Computed values

compound & space group & system & functional & remark & result \\
\hline
hydrogen interstitial defect in amorphous In-Ga-Zn oxide of metal composition In:Ga:Zn = 3:1:2 & - & 168-atom sample no. 6, Fermi level at the conduction band minimum, against ½H2 & DD-PBE0 & a learned potential made the glass; not checked against measurements & E_f at the most stable site (q = +1) -0.76 eV; E_form at the most stable site (q = -1, hydride only for q = -1) 0.61 eV \\
dehydrated amorphous SiO₂ with strained, exposed Si sites and 1.4 free OH/nm² & - & surface O atom (bonded to 2 Si, and to Al of the adsorbate; 1.9 Å below the adsorbate-free surface's top heavy atom) beside reacted AlMe3 (split into C2H6Al (on O) and CH3 (on Si)), coverage 0.69 per nm² & PBEsol ΔSCF on r2SCAN+rVV10 geometries & its lab check passed, but had no case like this; one small patch, and a learned potential made the glass; the surface is metastable, as it has a lower form; other products may be lower & O 1s core-level binding energy (CLBE, from the surface's pre-adsorption vacuum level, aligned to one measured peak) 538.90 eV; O 1s BE shift from the substrate signal 0.72 eV \\
B-tantalum pentoxide & - & Rh_{Ta} center & DD-RSH-CAM & less sure for a partly filled d or f shell & (+1/0) thermodynamic transition level above the valence band edge 1.77 eV; (+1/0) thermodynamic transition level below the conduction band edge 3.88 eV; (0/-1) thermodynamic transition level above the valence band edge 2.10 eV; (0/-1) thermodynamic transition level below the conduction band edge 3.55 eV; (-1/-2) thermodynamic transition level above the valence band edge 2.49 eV; (-1/-2) thermodynamic transition level below the conduction band edge 3.16 eV \\
amorphous In₂O₃ & - & In atom (bonded to 5 O; 3.32 Å from the defect) at interstitial H (charge +1; as a hydroxyl; nearest metals In at 2.7 Å, In at 2.7 Å, In at 2.8 Å, In at 3.1 Å and In at 3.3 Å) & LAK on r2SCAN geometries & such values missed their lab check, which had only other elements; a learned potential made the glass; includes a lasting rearrangement of the glass & ¹¹⁵In NMR quadrupolar coupling parameter C_Q 351 MHz \\
diamond cubic silicon & Fd-3m, No. 227 & Nᵢ center, net spin 1 μB at charge 0 and 0 μB at charge -1, in a metastable form at charge -1 & DD-r2SCAN + one-dimensional multiphonon theory with HSE06 coupling & such values missed their lab check badly, and real capture can be far faster & direct MPE electron capture cross section at 300 K (initial charge 0) 4.6e-14 cm² \\
monoclinic hafnium oxide & - & S_{O} center, on the O site with 3 Hf neighbours at a mean 2.08 Å, net spin 0 μB at charge +6 and 1 μB at charge +5, in a metastable form at charge +6 & r2SCAN meta-GGA & it has rearranged away from the named sites; the same atoms are lower as another defect; one charge is never the lowest (negative U); an unsure charge correction; such energies were too low in their lab check & vertical luminescence energy for conduction-band electron capture, initial defect charge +6 1.82 eV \\
bare Ir(111) surface & - & surface Ir atom (bonded to 9 Ir, and to O of the adsorbate; level with the adsorbate-free surface's top heavy atom) beside intact adsorbed N2O, coverage 0.98 per nm² & r2SCAN on r2SCAN+rVV10 geometries & at best metastable, as a reacted form is lower & Bader charge on Ir in the ground state 0.21 e; Ir Bader charge (core-hole state, incl. hole charge) 0.04 e \\
the aqueous equilibrium [Sc(H2O)7]³⁺ + C4H4O6²⁻ ⇌ [Sc(C4H4O6)(H2O)4]⁺ + 3 H2O & - & ligand, in any protonation state: L-tartrate & LC-ωPBE-D3(BJ)/SMD//B3LYP-D4 with no outer waters & the same calculation in ωB97M-V/SMD missed its lab check; the method's mean absolute error on like measurements is 8.8 log units & log10 K_assoc at T = 25 °C 19.7 \\
RhCl(CO)₂ on the (111) surface of rhodium precovered with 6.0 chlorine atoms per nm² & - & 1.01 nm² cell & RPBE//rev-vdW-DF2 & the same calculation in rev-vdW-DF2 missed its lab check on clean surfaces; an adsorbed state may be short-lived & binding energy to the surface (negative if bound) -0.49 eV; coverage-induced change in adsorption energy from the clean surface (positive if weaker) 1.43 eV \\
NH₂/NH-terminated amorphous Si₃N₄ (4.3 NH₂/nm², 4.3 NH/nm²) & - & reaction N-H* + Ru(EtCp)2 → N-Ru(EtCp)* + EtCpH (Ru(EtCp)2 = bis(ethylcyclopentadienyl)ruthenium) at a full inhibitor layer of 1,2,4-triazole (bound by triazole + NH2* → C2H2N3* + NH3; 3.4 per nm²), less one molecule per cell,, 1.16 nm² cell & r2SCAN+rVV10 & one patch of a glass that a learned potential made; the slab has a lower form & interatomic distance between the reacting hydrogen and carbon atoms at the transition state 1.31 angstrom; interatomic distance between the reacting ruthenium and nitrogen atoms at the transition state 2.25 angstrom; interatomic distance between the reacting nitrogen and hydrogen atoms at the transition state 1.37 angstrom; shortest reacting Ru–C distance at the TS (of 5) 2.17 angstrom; longest reacting Ru–C distance at the TS (of 5) 3.00 angstrom \\
Σ51 (551)[1-10] symmetric tilt grain boundary in fcc Cu & - & - & LAK + Landauer transport & the same calculation in r2SCAN missed its lab check & specific resistance 0.125 fΩ m²; average probability of electron reflection 12.7 %; Landauer conductance per unit cross-sectional area 1.016 ×10¹⁵ S/m² \\
tetragonal P42/nmc ZrO₂ with Mg substituting 9.38% of the cation sites and charge-compensating vacancies on 4.69% of the O sites & - & stress-free, one quasi-random Zr29Mg3O61 cell & DFT-LDA & not checked against measurements & shortest cell edge in the pseudocubic setting 5.020 angstrom; intermediate pseudocubic lattice constant 5.022 angstrom; longest pseudocubic axis 5.060 angstrom \\
bare TiN(100) & - & O atom (bonded to H and C, and to Ti of the surface) of intact adsorbed CF3COOH, coverage 0.86 per nm² & r2SCAN on r2SCAN+rVV10 geometries & at best metastable, as a reacted form is lower & Bader charge on O in the ground state -1.15 e; O Bader charge (core-hole state, incl. hole charge) -0.85 e; adsorbate's uptake of Bader electrons in response to core ionisation (overstates the charge transfer) 0.58 \\
O vacancy with added H near the amorphous HfO₂/amorphous SiO₂ interface & - & 0.3 Å into the amorphous HfO2 from interface 1 & r2SCAN meta-GGA & one site in one model; shallow levels aren't counted; the passivant doesn't stay bonded at the defect; includes a wider rearrangement of the stack; its depth differs with its charge & most stable defect charge state with the Fermi energy at the amorphous HfO₂ valence-band edge 3 e; stable charge state at the CBM of amorphous HfO₂ -1 e \\
amorphous indium-gallium oxide (3:1 In:Ga) & - & Ga atom (bonded to 4 O; 3.90 Å from the defect) at an O vacancy holding one H (charge -1; as H on metal; the missing O was bonded to 3 In and 1 Ga; nearest metals Ga at 1.3 Å, In at 1.7 Å, In at 2.6 Å, In at 2.6 Å and In at 3.7 Å) & r2SCAN meta-GGA & not checked against measurements; a learned potential made the glass; metals trap two of the electrons, and in HSE06 such forms are almost never as stable as charge +1; without the cell's charged background, about 0.2 eV higher per unit of positive charge; with the core hole its sign may differ & initial-state chemical shift of the Ga 1s binding energy from its mean in the defect-free film 0.41 eV; initial-state gallium 1s core-electron binding energy minus that of the same atom without the defect 0.05 eV \\
polar orthorhombic (Pca21) Hf₀.₅Zr₀.₅O₂ with Mg on 3.12% of the cation sites and compensating vacancies on 1.56% of the O sites & - & (001) film at 0% biaxial strain, one quasi-random Zr16Hf15MgO63 cell & HSE06 on r2SCAN+rVV10 geometries & not checked against measurements & calculated band gap E_g (counting any defect levels) 5.25 eV \\